Relaxed structures from a DFT study of In at the coincidence interface of Mo(110) with Ti-terminated TiN(111)

They can include metastable forms and reference structures, such as a clean host or a free molecule. Learned potentials proposed many of the starting structures, and made any amorphous part.

A slab (InMo84N39Ti52, net moment 6.9 μB), relaxed in r2SCAN with the first 40 atoms held:
176
Lattice="7.2762 2.5725 0 -1.819 12.8626 0 0 0 33.65" pbc="T T F"
N 1.835 0.884 12.577
N 0.319 3.456 12.578
N 3.259 3.461 12.578
N 6.189 3.461 12.577
N 1.681 6.017 12.583
N 4.643 6.024 12.578
N 0.082 8.575 12.595
N 3.031 8.578 12.595
N 5.992 8.583 12.59
N -1.424 11.161 12.583
N 1.496 11.155 12.588
N 4.421 11.15 12.592
N 2.935 13.741 12.579
Ti 1.846 2.611 13.77
Ti 4.768 2.605 13.777
Ti 0.226 5.182 13.75
Ti 3.209 5.189 13.752
Ti 6.176 5.189 13.76
Ti 1.546 7.737 13.759
Ti 4.521 7.745 13.751
Ti -0.001 10.304 13.781
Ti 2.92 10.304 13.777
Ti 5.861 10.306 13.769
Ti -1.424 12.889 13.78
Ti 1.472 12.885 13.781
Ti 4.369 12.88 13.781
Mo 1.382 1.33 16.116
Mo 5.931 3.897 16.137
Mo -0.294 6.532 16.12
Mo 2.426 6.517 16.117
Mo 5.132 6.501 16.129
Mo -1.203 9.114 16.118
Mo 1.534 9.121 16.127
Mo 4.26 9.118 16.127
Mo 0.562 11.66 16.099
Mo 3.323 11.675 16.106
Mo 2.311 14.204 16.103
Mo 5.072 14.217 16.098
Mo 0.544 3.909 16.151
Mo 3.229 3.897 16.155
In 5.856 12.013 4.191
Ti 1.79 2.611 6.494
Ti 4.728 2.601 6.495
Ti 0.249 5.175 6.495
Ti 3.196 5.174 6.491
Ti 6.131 5.179 6.495
Ti 4.595 7.745 6.491
Ti 1.631 7.756 6.488
Ti 0.087 10.31 6.523
Ti 3.056 10.336 6.487
Ti 5.984 10.341 6.528
Ti -1.429 12.879 6.49
Ti 1.514 12.899 6.491
Ti 4.46 12.888 6.533
N 0.341 1.742 7.627
N 3.276 1.744 7.633
N 1.74 4.32 7.631
N 4.681 4.316 7.631
N 0.199 6.883 7.637
N 3.135 6.892 7.622
N 6.078 6.889 7.633
N 1.599 9.461 7.63
N 4.526 9.455 7.633
N 0.06 12.037 7.635
N 2.986 12.032 7.641
N 4.392 14.612 7.641
N 5.931 12.032 7.688
Ti 1.824 0.883 8.849
Ti 0.289 3.459 8.848
Ti 3.229 3.458 8.849
Ti 1.684 6.03 8.849
Ti 4.622 6.032 8.847
Ti 3.075 8.599 8.847
Ti 6.166 3.459 8.851
Ti 0.142 8.595 8.867
Ti 6.018 8.599 8.854
Ti -1.4 11.177 8.868
Ti 1.537 11.169 8.854
Ti 4.469 11.166 8.866
Ti 2.938 13.746 8.857
N 1.788 2.6 10.112
N 4.722 2.602 10.114
N 0.243 5.167 10.112
N 3.187 5.169 10.111
N 6.127 5.172 10.111
N 1.628 7.736 10.119
N 4.57 7.738 10.113
N 0.081 10.312 10.127
N 3.015 10.307 10.123
N 5.958 10.308 10.125
N -1.441 12.893 10.119
N 1.489 12.888 10.118
N 4.42 12.886 10.126
Ti 0.355 1.743 11.385
Ti 3.288 1.742 11.385
Ti 1.745 4.31 11.379
Ti 4.69 4.314 11.382
Ti 0.168 6.867 11.378
Ti 3.117 6.873 11.373
Ti 6.07 6.878 11.374
Ti 1.563 9.44 11.381
Ti 4.5 9.438 11.379
Ti 0.051 12.024 11.384
Ti 2.975 12.02 11.382
Ti 5.905 12.015 11.383
Ti 4.399 14.601 11.386
Mo 2.362 2.641 18.341
Mo 5.093 2.641 18.331
Mo 0.579 7.797 18.343
Mo -0.346 10.374 18.319
Mo 2.39 10.373 18.323
Mo 5.124 10.371 18.331
Mo -1.272 12.935 18.322
Mo 1.461 12.94 18.317
Mo 4.195 12.944 18.316
Mo -0.367 2.645 18.351
Mo 1.465 5.224 18.371
Mo 4.184 5.221 18.363
Mo 3.304 7.796 18.357
Mo 6.023 7.797 18.369
Mo 1.462 1.359 20.56
Mo 0.561 3.932 20.572
Mo 3.287 3.93 20.569
Mo 6.012 3.93 20.565
Mo -0.352 6.513 20.569
Mo 2.378 6.511 20.572
Mo 5.108 6.507 20.573
Mo -1.256 9.084 20.556
Mo 1.471 9.085 20.561
Mo 4.197 9.086 20.565
Mo 0.561 11.653 20.552
Mo 3.291 11.654 20.553
Mo 2.373 14.223 20.556
Mo 5.105 14.224 20.553
Mo -0.35 2.649 22.802
Mo 2.379 2.649 22.799
Mo 5.108 2.648 22.796
Mo 1.469 5.223 22.801
Mo 4.198 5.223 22.802
Mo 0.559 7.796 22.798
Mo 3.288 7.796 22.8
Mo 6.017 7.796 22.8
Mo -0.351 10.367 22.791
Mo 2.378 10.368 22.793
Mo 5.106 10.368 22.796
Mo -1.259 12.938 22.794
Mo 1.469 12.938 22.792
Mo 4.197 12.939 22.791
Mo 1.47 1.361 25.035
Mo 0.561 3.934 25.041
Mo 3.29 3.934 25.039
Mo 6.018 3.934 25.037
Mo -0.352 6.51 25.04
Mo 2.378 6.509 25.041
Mo 5.107 6.508 25.041
Mo -1.261 9.083 25.035
Mo 1.467 9.084 25.037
Mo 4.195 9.083 25.038
Mo 0.559 11.654 25.032
Mo 3.287 11.655 25.033
Mo 2.379 14.225 25.034
Mo 5.107 14.226 25.033
Mo -0.346 2.65 27.163
Mo 2.382 2.649 27.163
Mo 5.11 2.649 27.162
Mo 1.471 5.223 27.163
Mo 4.2 5.223 27.163
Mo 0.556 7.796 27.162
Mo 3.286 7.796 27.163
Mo 6.016 7.796 27.163
Mo -0.353 10.368 27.161
Mo 2.375 10.368 27.161
Mo 5.103 10.369 27.162
Mo -1.258 12.939 27.161
Mo 1.469 12.939 27.161
Mo 4.196 12.939 27.161

A slab (InMo84N39Ti52, net moment 6.9 μB), relaxed in r2SCAN with the first 40 atoms held:
176
Lattice="7.2762 2.5725 0 -1.819 12.8626 0 0 0 33.65" pbc="T T F"
N 1.835 0.884 12.577
N 0.319 3.456 12.578
N 3.259 3.461 12.578
N 6.189 3.461 12.577
N 1.681 6.017 12.583
N 4.643 6.024 12.578
N 0.082 8.575 12.595
N 3.031 8.578 12.595
N 5.992 8.583 12.59
N -1.424 11.161 12.583
N 1.496 11.155 12.588
N 4.421 11.15 12.592
N 2.935 13.741 12.579
Ti 1.846 2.611 13.77
Ti 4.768 2.605 13.777
Ti 0.226 5.182 13.75
Ti 3.209 5.189 13.752
Ti 6.176 5.189 13.76
Ti 1.546 7.737 13.759
Ti 4.521 7.745 13.751
Ti -0.001 10.304 13.781
Ti 2.92 10.304 13.777
Ti 5.861 10.306 13.769
Ti -1.424 12.889 13.78
Ti 1.472 12.885 13.781
Ti 4.369 12.88 13.781
Mo 1.382 1.33 16.116
Mo 5.931 3.897 16.137
Mo -0.294 6.532 16.12
Mo 2.426 6.517 16.117
Mo 5.132 6.501 16.129
Mo -1.203 9.114 16.118
Mo 1.534 9.121 16.127
Mo 4.26 9.118 16.127
Mo 0.562 11.66 16.099
Mo 3.323 11.675 16.106
Mo 2.311 14.204 16.103
Mo 5.072 14.217 16.098
Mo 0.544 3.909 16.151
Mo 3.229 3.897 16.155
In 4.604 4.314 4.191
Ti 1.808 2.617 6.484
Ti 4.733 2.622 6.525
Ti 0.257 5.185 6.488
Ti 3.208 5.173 6.53
Ti 6.114 5.165 6.52
Ti 1.643 7.749 6.494
Ti 4.586 7.737 6.488
Ti 0.109 10.318 6.493
Ti 3.042 10.326 6.498
Ti 5.978 10.329 6.495
Ti -1.442 12.898 6.489
Ti 1.517 12.888 6.493
Ti 4.442 12.89 6.497
N 0.35 1.747 7.626
N 3.274 1.74 7.632
N 1.735 4.318 7.634
N 0.194 6.888 7.632
N 3.134 6.896 7.636
N 6.082 6.895 7.629
N 1.592 9.457 7.636
N 4.53 9.456 7.628
N 0.054 12.035 7.627
N 2.992 12.03 7.64
N 5.927 12.033 7.636
N 4.399 14.601 7.639
N 4.683 4.319 7.682
Ti 1.824 0.884 8.846
Ti 0.29 3.458 8.848
Ti 6.016 8.6 8.847
Ti 3.224 3.456 8.861
Ti 6.172 3.455 8.863
Ti 1.68 6.031 8.852
Ti 4.625 6.037 8.862
Ti 0.136 8.597 8.854
Ti 3.077 8.6 8.853
Ti -1.4 11.171 8.853
Ti 1.534 11.17 8.852
Ti 4.474 11.169 8.854
Ti 2.941 13.744 8.856
N 1.786 2.597 10.115
N 4.724 2.598 10.12
N 0.24 5.168 10.112
N 3.185 5.17 10.117
N 6.129 5.172 10.117
N 1.625 7.74 10.117
N 4.571 7.743 10.117
N 0.08 10.31 10.12
N 3.016 10.31 10.12
N 5.957 10.31 10.119
N -1.438 12.887 10.118
N 1.49 12.886 10.117
N 4.423 12.884 10.119
Ti 0.355 1.742 11.386
Ti 3.289 1.74 11.386
Ti 1.743 4.311 11.38
Ti 4.691 4.313 11.384
Ti 0.168 6.869 11.375
Ti 3.117 6.874 11.376
Ti 6.071 6.879 11.377
Ti 1.562 9.441 11.379
Ti 4.5 9.44 11.378
Ti 0.05 12.024 11.381
Ti 2.977 12.019 11.38
Ti 5.906 12.016 11.38
Ti 4.4 14.599 11.385
Mo 2.362 2.641 18.341
Mo 5.093 2.641 18.331
Mo 0.579 7.797 18.343
Mo -0.346 10.374 18.319
Mo 2.39 10.373 18.323
Mo 5.124 10.371 18.331
Mo -1.272 12.935 18.322
Mo 1.461 12.94 18.316
Mo 4.195 12.944 18.316
Mo -0.367 2.645 18.351
Mo 1.465 5.224 18.371
Mo 4.184 5.221 18.363
Mo 3.304 7.796 18.357
Mo 6.023 7.797 18.369
Mo 1.462 1.359 20.56
Mo 0.561 3.932 20.572
Mo 3.287 3.93 20.569
Mo 6.012 3.93 20.565
Mo -0.352 6.513 20.569
Mo 2.378 6.511 20.572
Mo 5.108 6.507 20.573
Mo -1.256 9.083 20.556
Mo 1.471 9.085 20.56
Mo 4.197 9.086 20.565
Mo 0.561 11.653 20.552
Mo 3.291 11.654 20.553
Mo 2.373 14.223 20.556
Mo 5.105 14.224 20.553
Mo -0.35 2.649 22.801
Mo 2.38 2.649 22.799
Mo 5.108 2.648 22.796
Mo 1.469 5.223 22.801
Mo 4.198 5.223 22.802
Mo 0.559 7.796 22.798
Mo 3.288 7.796 22.799
Mo 6.017 7.796 22.8
Mo -0.351 10.367 22.791
Mo 2.378 10.368 22.792
Mo 5.107 10.368 22.795
Mo -1.259 12.938 22.793
Mo 1.469 12.938 22.792
Mo 4.197 12.939 22.791
Mo 1.47 1.361 25.035
Mo 0.561 3.934 25.04
Mo 3.29 3.934 25.039
Mo 6.018 3.933 25.037
Mo -0.352 6.51 25.04
Mo 2.378 6.509 25.04
Mo 5.107 6.508 25.041
Mo -1.261 9.083 25.034
Mo 1.467 9.084 25.036
Mo 4.195 9.083 25.038
Mo 0.559 11.654 25.032
Mo 3.287 11.655 25.033
Mo 2.379 14.224 25.034
Mo 5.108 14.226 25.032
Mo -0.346 2.65 27.162
Mo 2.382 2.649 27.163
Mo 5.11 2.649 27.162
Mo 1.471 5.223 27.163
Mo 4.2 5.223 27.163
Mo 0.556 7.796 27.162
Mo 3.286 7.796 27.162
Mo 6.016 7.796 27.162
Mo -0.353 10.368 27.161
Mo 2.375 10.368 27.161
Mo 5.103 10.368 27.162
Mo -1.257 12.939 27.161
Mo 1.469 12.939 27.161
Mo 4.197 12.939 27.16
